DFT results

native copper oxide, modeled as Cu2O(100) with 5.6 bridging OH groups per nm², versus SiOCH, modeled as methylated amorphous SiO2 with 2.8 Si-CH3 and 1.4 OH groups per nm², initial uptake of bis(ethylcyclopentadienyl)ruthenium after the inhibitor acetic acid (100 Pa; a layer with a one-molecule gap in each cell wherever it stays, which leaves SiOCH with none), precursor at 10 Pa by transition-state theory on r²SCAN+rVV10 (no better than guessing on published processes) (remark: this method missed its lab check on sticking probabilities; first steps on ideal surfaces, not a film's selectivity; one patch of a glass that a learned potential made; the slab may have a lower form; this approach missed its lab check on selectivity; uptake on SiOCH may be too high; uptake on oxidised Cu may be too low) -> log₁₀(r(oxidised Cu)/r(SiOCH)), T = 250 °C 5.3, log₁₀(r(oxidised Cu)/r(SiOCH)), T = 350 °C 3.8